formula & space group & method & bulk modulus [GPa] \\
\hline
In$_{2}$Al$_{3}$NAs$_{3}$Sb & Cm & PET-OMAD-S (machine-learned potential) & 67 \\
CaOCl & C2/m & MACE-MPA-0+D3(BJ) (machine-learned potential) & 38 \\
TlSbTeO$_{6}$ & P312 & PBEsol & 57 \\
LaRhSiN & P4/nmm & PBEsol & 160 \\
Ni$_{12}$Co$_{2}$TiZr & I4/mmm & EAM (force field) & 165 \\
Sn$_{2}$AuLa$_{5}$ & Pbam & PET-MAD-S 1.6 (machine-learned potential) & 49 \\
HgZnCd$_{4}$S$_{6}$ & Cm & PBEsol & 64 \\
LaSrAsS & R3m & MACE-MPA-0+D3(BJ) (machine-learned potential) & 57 \\
CoRu$_{5}$Ta$_{2}$ & P4/mmm & PBEsol & 299 \\
GaZn$_{2}$Ca$_{3}$ & P4/mmm & PBEsol & 39 \\
HfTi$_{2}$CN$_{2}$ & P-3m1 & PBEsol & 277 \\
GaZn$_{2}$Sr$_{3}$ & P-3m1 & MACE-MPA-0 (machine-learned potential) & 28 \\
GaBa$_{4}$ & I4/m & PET-MAD-S 1.6 (machine-learned potential) & 13 \\
CuY$_{5}$Te$_{4}$ & I4/m & PBEsol & 65 \\
Y$_{4}$BSeS$_{2}$ & Cmmm & PET-OMat-S (machine-learned potential) & 81 \\
AlIn$_{6}$P$_{7}$ & R3m & GFN1-xTB (tight binding) & 68 \\